SiC (F-43m), Mg on Si's site at the C core of the 90° Shockley partial, Burgers vector 1/6⟨112⟩, line along ⟨110⟩, glide plane (111), core structure: glide set, with the double-period reconstruction, one defect per 12.3 Å of line by dielectric-dependent r²SCAN hybrid on r²SCAN geometries (remark: the same calculation in r2SCAN missed its lab check in Si) → dislocation binding energy with the Fermi level at the middle of the band gap, positive if attractive, defect charge -1 in the bulk and 0 at the dislocation core 1.70 eV
ZnS (F-43m), interstitial Ag at the S core of the 30° Shockley partial, Burgers vector 1/6⟨112⟩, line along ⟨110⟩, glide plane (111), core structure: glide set, unreconstructed, one defect per 15.2 Å of line by r2SCAN (remark: this method missed its lab check in Si; includes the potential of a charged line, which depends on the cell) → dislocation binding energy for a Fermi level 0.99 eV above the valence band maximum, positive if attractive 2.16 eV, dislocation binding energy for a Fermi level 2.47 eV above the valence band maximum, positive if attractive 2.16 eV
AlAs (F-43m), Si on As's site at the As core of the 30° Shockley partial, Burgers vector 1/6⟨112⟩, line along ⟨110⟩, glide plane (111), core structure: glide set, with its core atoms paired along the line, one defect per 16.1 Å of line by HSE06 on r²SCAN geometries (remark: the same calculation in r2SCAN missed its lab check in Si; includes the potential of a charged line, which depends on the cell) → Eb to the dislocation (q = -1, Eb > 0 attractive) 0.89 eV
W (wolfram) (No. 229), W-site Pt at an edge dislocation with b ∥ ⟨100⟩, slip vector ⟨100⟩ on (011), line sense along ⟨011⟩, one defect per 8.9 Å of dislocation length by PBEsol (remark: the same calculation in r2SCAN missed its lab check) → defect–dislocation binding energy, positive for attraction 1.92 eV
ZnTe (zinc telluride) (No. 216), substitutional Cl on the Te site at the Te-core 30° Shockley partial, Burgers vector 1/6⟨112⟩, line direction ⟨110⟩, glide plane (111), lowest-energy core found, one defect per 17.3 Å of line by HSE06 on r²SCAN geometries (remark: the same calculation in r2SCAN missed its lab check in Si; includes the potential of a charged line, which depends on the cell) → dislocation binding energy for a Fermi level 0.5 eV above the valence band maximum, positive if attractive 1.35 eV, dislocation binding energy for a Fermi level 2.08 eV above the valence band maximum, positive if attractive 0.78 eV
Si (elemental silicon) (No. 227), Ru_Si at the 90° Shockley partial, Burgers vector 1/6⟨112⟩, line along ⟨110⟩, glide plane (111), core structure: glide set, with the single-period reconstruction, one defect per 15.4 Å of line by HSE06 on r²SCAN geometries (remark: the same calculation in r2SCAN missed its lab check) → Eb to the dislocation (q = 0, Eb > 0 attractive) 0.77 eV
GaSb (F-43m), interstitial H at the Ga core of the 30° Shockley partial, Burgers vector 1/6⟨112⟩, line along ⟨110⟩, glide plane (111), core structure: glide set, with its core atoms paired along the line, one defect per 17.3 Å of line by HSE06 on r²SCAN geometries (remark: the same calculation in r2SCAN missed its lab check in Si; includes the potential of a charged line, which depends on the cell; an electronic state is unsure) → Eb to the dislocation (q = +1, Eb > 0 attractive) 1.33 eV
GaAs (gallium monoarsenide) (No. 216), substitutional C on the Ga site at the Ga core of a Lomer dislocation, Burgers vector 1/2⟨110⟩, line along ⟨110⟩, glide plane (001), core structure: 5/7 ring, one defect per 16.0 Å of line by HSE06 on r²SCAN geometries (remark: the same calculation in r2SCAN missed its lab check in Si; includes the potential of a charged line, which depends on the cell; the crystal between the cell's cores is strongly sheared) → dislocation binding energy for a Fermi level 0.28 eV above the valence band maximum, positive if attractive 2.27 eV, dislocation binding energy for a Fermi level 0.69 eV above the valence band maximum, positive if attractive 2.27 eV
GaN (gallium mononitride) (No. 186), titanium on the gallium sublattice at a threading mixed dislocation with b = 1/3⟨11-23⟩, slip vector 1/3⟨11-23⟩, slip plane (1-100), line sense [0001], minimum-energy core found, single defect in a cell 10.4 Å long along the line by r2SCAN (remark: this method missed its lab check in Si; may not be converged with the cell's size) → Eb to the dislocation (q = +1, Eb > 0 attractive) 0.93 eV
InP (indium monophosphide) (No. 216), In-site Cu impurity at the Lomer edge dislocation with P core, Burgers vector 1/2⟨110⟩, line along ⟨110⟩, glide plane (001), core structure: 5/7 ring, one defect per 16.7 Å of line by r2SCAN (remark: this method missed its lab check in Si; includes the potential of a charged line, which depends on the cell; the crystal between the cell's cores is strongly sheared) → dislocation binding energy with the Fermi level at the middle of the band gap, positive if attractive, defect charge -2 in the bulk and -1 at the dislocation core 1.02 eV, Eb to the dislocation (q = -1, Eb > 0 attractive) 1.02 eV, Eb to the dislocation (q = -2, Eb > 0 attractive) 0.81 eV
AlN (aluminium nitride) (No. 186), O_i at the core of the mixed threading dislocation with b = 1/3⟨11-23⟩, slip vector 1/3⟨11-23⟩, slip plane (1-100), line sense [0001], minimum-energy core found, single defect in a cell 10.0 Å long along the line by dielectric-dependent r²SCAN hybrid on r²SCAN geometries (remark: the same calculation in r2SCAN missed its lab check in Si; may not be converged with the cell's size) → Eb to the dislocation (q = 0, Eb > 0 attractive) 5.34 eV
BAs (F-43m), N on As's site at the As core of the 30° Shockley partial, Burgers vector 1/6⟨112⟩, line along ⟨110⟩, glide plane (111), core structure: glide set, with its core atoms paired along the line, one defect per 13.5 Å of line by HSE06 on r²SCAN geometries (remark: the same calculation in r2SCAN missed its lab check in Si; includes the potential of a charged line, which depends on the cell) → dislocation binding energy with the Fermi level at the middle of the band gap, positive if attractive, defect charge 0 in the bulk and -2 at the dislocation core 2.02 eV